{"formula": "CuInSSe2Zr", "sg": "#63", "xc": "HSE", "calculated band gap [eV]": 0.58}
{"formula": "As10Cs2Na2P2Si11Sn", "sg": "#6", "xc": "G0W0 with spin-orbit coupling", "calculated band gap [eV]": 2.30}
{"formula": "In2O4Pt", "sg": "#14", "xc": "HSE", "calculated band gap [eV]": 1.35}
{"formula": "In8Mg3S16Zn", "sg": "#10", "xc": "DD-RSH-CAM with spin-orbit coupling", "calculated band gap [eV]": 2.33}
{"formula": "Ag3Ca3F17Mg4", "sg": "#26", "xc": "HSE", "calculated band gap [eV]": 4.49}
{"formula": "full-Heusler Na2SbTl", "xc": "HSE", "calculated band gap [eV]": 0.79}
{"formula": "CsO5TeV", "sg": "#14", "xc": "HSE", "calculated band gap [eV]": 4.59}
{"formula": "Ga2O13Sn4Zr", "sg": "#10", "xc": "HSE", "calculated band gap [eV]": 3.10}
{"formula": "P2S6Zn2", "sg": "#15", "lab value": "P2S6Zn2 (C2/m): optical gap = 3.4 eV", "xc": "HSE", "calculated band gap [eV]": 3.77}
{"formula": "Nb12O32Rb5", "sg": "#10", "xc": "r²SCAN", "calculated band gap [eV]": 0.00}
{"formula": "rock-salt CrN", "sg": "Fm-3m", "xc": "HSE", "calculated band gap [eV]": 1.47}
{"formula": "BeMgTe3Zn", "sg": "#9", "xc": "HSE", "calculated band gap [eV]": 3.08}